Computed values

[HSE06] 2H-ScCuO2, substitutional chromium on the scandium site (CrSc), 25% Cr-doped: calculated largest energy gap near the Fermi level = 3.091 eV, calculated E_gap (HOMO-LUMO) = 3.091 eV, cell spin magnetic moment = 3 μB, maximum local spin moment = 2.710 μB; vs expt.: undoped ScCuO2 (phase not stated): band gap 3.5 eV
[r²SCAN] wolframite-type InNbO4, substitutional chromium on the indium site (CrIn), 1 in every 4 substituted: calculated largest energy gap near the Fermi level = 2.471 eV, calculated E_gap (HOMO-LUMO) = 2.471 eV
[r2SCAN+D3(BJ)] HgP2 in Cm: calculated largest energy gap near the Fermi level = 0.703 eV, calculated E_gap (HOMO-LUMO) = 0.703 eV
[HSE06] monoclinic CdSiPAs in Cc, No. 9, substitutional mercury on the cadmium site (HgCd), 1 in every 8 substituted: calculated largest energy gap near the Fermi level = 1.824 eV, calculated E_gap (HOMO-LUMO) = 1.824 eV